## ordered Zr1.5Ti0.5CGa (P3m1), on the lattice of Zr3TiC2Sn2
PBEsol results
elastic constant C33: 182.2 GPa
elastic constant C44: 70.65 GPa
Poisson's ratio (Hill average): 0.180
longitudinal speed of sound in a polycrystal: 5.959 km/s
transverse speed of sound in a polycrystal: 3.722 km/s
elastic Debye temperature: 476.4 K

## Cd6Ni (R-3)
r2SCAN results
elastic constant C33: 83.43 GPa
elastic constant C44: 7.79 GPa
Poisson's ratio (Hill average): 0.455
longitudinal speed of sound in a polycrystal: 2.997 km/s
transverse speed of sound in a polycrystal: 0.861 km/s
elastic Debye temperature: 109.4 K

## Sc2SnN (P63/mmc)
PBEsol results
elastic constant C33: 229.4 GPa
elastic constant C44: 76.10 GPa
Poisson's ratio (Hill average): 0.220
longitudinal speed of sound in a polycrystal: 6.349 km/s
transverse speed of sound in a polycrystal: 3.806 km/s
elastic Debye temperature: 492.2 K

## LiAgPb2Te2F2 (P-4m2)
PBEsol results
elastic constant C33: 60.52 GPa
elastic constant C44: 23.25 GPa
Poisson's ratio (Hill average): 0.331
longitudinal speed of sound in a polycrystal: 3.194 km/s
transverse speed of sound in a polycrystal: 1.604 km/s
elastic Debye temperature: 192.4 K

## zinc selenide (P-3m1)
rev-vdW-DF2 results
elastic constant C33: 29.45 GPa
elastic constant C44: 5.21 GPa
Poisson's ratio (Hill average): 0.297
expt.: ZnSe (F-43m): Poisson's ratio = 0.29

## Ti3Ni4 (I4/mmm), on the lattice of Ti3Pd4
PBEsol results
elastic constant C33: 94.42 GPa
elastic constant C44: 45.04 GPa
Poisson's ratio (Hill average): 0.217
longitudinal speed of sound in a polycrystal: 4.214 km/s
transverse speed of sound in a polycrystal: 2.533 km/s
elastic Debye temperature: 337.0 K

## Sc2FeAl4Ga2 (I4/mmm)
PBEsol results
elastic constant C33: 188.2 GPa
elastic constant C44: 32.01 GPa
Poisson's ratio (Hill average): 0.278
longitudinal speed of sound in a polycrystal: 6.118 km/s
transverse speed of sound in a polycrystal: 3.391 km/s
elastic Debye temperature: 438.1 K

## ordered Zr0.75Ti0.25Sb (P3m1)
r2SCAN results
elastic constant C33: 148.4 GPa
elastic constant C44: 92.27 GPa
Poisson's ratio (Hill average): 0.282
longitudinal speed of sound in a polycrystal: 4.848 km/s
transverse speed of sound in a polycrystal: 2.670 km/s
elastic Debye temperature: 306.5 K

## CdAl2Te4 (P-42m), on the lattice of ZnAl2Te4
r2SCAN results
elastic constant C33: 56.76 GPa
elastic constant C44: 23.49 GPa
Poisson's ratio (Hill average): 0.314
longitudinal speed of sound in a polycrystal: 3.681 km/s
transverse speed of sound in a polycrystal: 1.915 km/s
elastic Debye temperature: 203.6 K

## AgCdSbS4 (I-4)
PBEsol results
elastic constant C33: 37.40 GPa
elastic constant C44: 16.93 GPa
Poisson's ratio (Hill average): 0.308
longitudinal speed of sound in a polycrystal: 2.981 km/s
transverse speed of sound in a polycrystal: 1.571 km/s
elastic Debye temperature: 177.5 K

## Li2SrO2 (P-3m1)
PBEsol results
elastic constant C33: 184.4 GPa
elastic constant C44: 63.41 GPa
Poisson's ratio (Hill average): 0.235
longitudinal speed of sound in a polycrystal: 6.469 km/s
transverse speed of sound in a polycrystal: 3.809 km/s
elastic Debye temperature: 550.9 K

## KFeAlH6 (P312)
PBEsol results
elastic constant C33: 68.73 GPa
elastic constant C44: 8.99 GPa
Poisson's ratio (Hill average): 0.305
longitudinal speed of sound in a polycrystal: 5.798 km/s
transverse speed of sound in a polycrystal: 3.072 km/s
elastic Debye temperature: 471.0 K

## Hg2MgSTe2 (I-4m2)
PBEsol results
elastic constant C33: 52.82 GPa
elastic constant C44: 14.57 GPa
Poisson's ratio (Hill average): 0.373
longitudinal speed of sound in a polycrystal: 3.080 km/s
transverse speed of sound in a polycrystal: 1.387 km/s
elastic Debye temperature: 148.3 K

## ordered CaSrSi0.5Ge0.5 (P-4m2)
r2SCAN results
elastic constant C33: 77.97 GPa
elastic constant C44: 16.12 GPa
Poisson's ratio (Hill average): 0.240
longitudinal speed of sound in a polycrystal: 4.662 km/s
transverse speed of sound in a polycrystal: 2.727 km/s
elastic Debye temperature: 277.9 K

## KIrSe2 (P-3m1), on the lattice of KIrS2
PBEsol results
elastic constant C33: 144.6 GPa
elastic constant C44: 53.42 GPa
Poisson's ratio (Hill average): 0.335
longitudinal speed of sound in a polycrystal: 4.562 km/s
transverse speed of sound in a polycrystal: 2.273 km/s
elastic Debye temperature: 280.2 K

## Ba2ZrO4 (I4/mmm), on the lattice of Ba2AlO4
HSE06 results
elastic constant C33: 336.9 GPa
elastic constant C44: 31.27 GPa
Poisson's ratio (Hill average): 0.356